Calculated properties

## amorphous Ga-Zn oxide (Ga:Zn = 5:1), Ga atom (bonded to 5 O at 1.84 to 2.06 Å), defect-free, quenched sample 4
HSE06 on r²SCAN geometries results
remark: such values missed their lab check; a learned potential made the glass
quadrupole coupling C_Q of ⁷¹Ga: -11.8 MHz

## a-InGaO (In:Ga = 1:2), Ga atom (bonded to 5 O; 3.92 Å from the defect) at an O vacancy (charge +2; the missing O was bonded to 1 In and 2 Ga; nearest metals Ga at 2.0 Å, Ga at 2.3 Å, In at 2.5 Å, Ga at 2.9 Å and Ga at 3.1 Å)
HSE06 on r²SCAN geometries results
remark: such values missed their lab check; a learned potential made the glass
quadrupole coupling C_Q of ⁷¹Ga: 24.2 MHz

## amorphous Ga2O3, Ga atom (bonded to 5 O; 3.87 Å from the defect) at an O vacancy (charge +2; the missing O was bonded to 3 Ga; nearest metals Ga at 2.4 Å, Ga at 2.7 Å, Ga at 2.8 Å, Ga at 3.0 Å and Ga at 3.0 Å)
HSE06 on r²SCAN geometries results
remark: such values missed their lab check; a learned potential made the glass; the sign means little, as η is near 1
quadrupole coupling C_Q of ⁷¹Ga: -20.5 MHz

## a-InGaO (In:Ga = 1:5), Ga atom (neighbours O at 1.86, 1.90, 1.90, 1.91 and 2.05 Å; nearest metal Ga at 2.67 Å; 2.1 Å from the defect) at an O vacancy (charge +2; the missing O was bonded to 3 Ga; nearest metals Ga at 2.1 Å, Ga at 2.5 Å, Ga at 2.8 Å, Ga at 3.1 Å and Ga at 3.2 Å)
HSE06 on r²SCAN geometries results
remark: such values missed their lab check; a learned potential made the glass
quadrupole coupling C_Q of ⁷¹Ga: 26.0 MHz
field-gradient asymmetry η: 0.85

## non-crystalline In–Ga–Zn oxide with [In]:[Ga]:[Zn] = 1:4:1, Ga atom (bonded to 5 O; 3.85 Å from the defect) at an O vacancy (charge 0; the missing O was bonded to 1 In, 1 Ga and 2 Zn; nearest metals Zn at 1.7 Å, In at 1.7 Å, Zn at 1.8 Å, Ga at 2.4 Å and Ga at 3.6 Å)
HSE06 on r²SCAN geometries results
remark: such values missed their lab check; a learned potential made the glass
quadrupole coupling C_Q of ⁷¹Ga: 15.1 MHz

## non-crystalline In–Ga–Zn oxide with [In]:[Ga]:[Zn] = 3:2:1, Ga atom (bonded to 4 O at 1.81 to 1.90 Å), defect-free, melt-quenched sample 3
DFT-r2SCAN results
remark: such values missed their lab check; a learned potential made the glass; the sign means little, as η is near 1
quadrupole coupling C_Q of ⁷¹Ga: -13.6 MHz
field-gradient asymmetry η: 0.96

## amorphous Ga-Zn oxide (Ga:Zn = 2:1), Ga atom (with a share of the trapped electrons; neighbours O at 1.88 and 2.14 Å; H at 1.61 Å; nearest metal Zn at 2.46 Å; 1.19 Å from the defect) at an O vacancy with one H 2.2 Å away (charge -1; as H on metal; the missing O was bonded to 2 Ga and 1 Zn; the metals nearest to the vacant site are Ga at 1.2 Å, Zn at 1.9 Å, Ga at 2.4 Å, Ga at 2.7 Å and Zn at 3.1 Å)
HSE06 on r²SCAN geometries results
remark: such values missed their lab check; a learned potential made the glass; metals trap two of the electrons; the sign means little, as η is near 1
quadrupole coupling C_Q of ⁷¹Ga: -42.9 MHz
field-gradient asymmetry η: 0.88